First-principles data

r2SCAN shifted to the HSE06 gap run on orthorhombic Na2TbMoO8P (space group Ibca) finished: refractive index na at 589 nm = 1.74, refractive index at 589 nm for light polarized along b = 1.79, refractive index along the c axis at 589 nm = 1.75
r2SCAN+rVV10 shifted to the HSE06 gap run on monoclinic ScKSiSe4 (space group P2_1/m) finished: refractive index (589 nm, nearly ⊥ ab plane) = 2.46, refractive index at 589 nm for light polarized along b = 2.60, refractive index n at 9° from [100] (λ = 589 nm) = 2.68
r2SCAN+U shifted to the HSE06 gap run on monoclinic CrAgO2F2 (space group P2_1/m) finished: RI at 589 nm (vibration direction 32° from b) = 2.44, refractive index n at 28° from [100] (λ = 589 nm) = 2.52, n(589 nm) at 23° from c = 4.85
r2SCAN shifted to the HSE06 gap run on monoclinic UTm2Na2S6 (space group C2/m) finished: refractive index at 589 nm normal to the ab plane = 2.06, refractive index n at 15° from [100] (λ = 589 nm) = 2.25, RI at 589 nm (vibration direction 15° from b) = 2.25
r2SCAN+rVV10 shifted to the HSE06 gap run on TlCu2ZrCl8 (space group P-1) finished: RI at 589 nm (vibration direction 34° from b) = 1.78, n(589 nm) at 49° from c = 1.92, refractive index n at 16° from [100] (λ = 589 nm) = 2.04
r2SCAN+rVV10 shifted to the HSE06 gap run on monoclinic AlK3Se3 (space group P2_1/c) finished: refractive index n at 52° from [100] (λ = 589 nm) = 2.04, refractive index at 589 nm for light polarized along b = 2.04, n(589 nm) at 14° from c = 2.07
r2SCAN shifted to the HSE06 gap run on orthorhombic zinc orthoarsenite (Zn3As2O6) (space group Pbam) finished: refractive index na at 589 nm = 1.80, refractive index at 589 nm for light polarized along b = 1.82, refractive index along the c axis at 589 nm = 1.85 [expt.: refractive index = 1.74 (reinerite, at 589 nm, least principal value), refractive index = 1.79 (reinerite, at 589 nm, middle principal value)]
r2SCAN shifted to the HSE06 gap run on monoclinic GeSi2S6 (space group C2/c) finished: refractive index at 589 nm normal to the ab plane = 2.36, refractive index at 589 nm for light polarized along b = 2.41, refractive index na at 589 nm = 2.47